Simulation summary

Within MACE-MPA-0+D3(BJ) (machine-learned potential), MgO2Zn in #6 is found to have an energy relative to the Pna21 structure of 2.42 meV/atom.